Within transition-state theory on rev-vdW-DF2//r²SCAN+rVV10 (no better than guessing on published processes), the initial uptake of MoO2Cl2 after the inhibitor acetylacetone (enol) (100 Pa; a layer with a one-molecule gap in each cell wherever it stays) on clean Cu(111) vs. amorphous HfO₂ with 6.7 OH/nm² (precursor pressure of 10 Pa) (remark: this method missed its lab check on sticking probabilities; first steps on ideal surfaces, not a film's selectivity; one patch of a glass that a learned potential made; the limits are for a further step that takes 1 s or no time; this approach missed its lab check on selectivity; uptake on Cu(111) may be too high; uptake on HfO2 is rough) is found to have a lower limit of log10 of the uptake rate on Cu(111) over that on HfO2 (250 °C) of -5.1 and a upper limit of log10 of the uptake rate on Cu(111) over that on HfO2 (250 °C) of 0.9.